| Formula | Symmetry | Case | Functional | Calculated smallest direct gap [eV] |
|---|---|---|---|---|
| elemental bromine | Cmce | under 2 GPa | r2SCAN+rVV10 | 1.903 |
| Rb2MgIBr3 | Immm | under 1.5 GPa | M05-2X | 7.521 |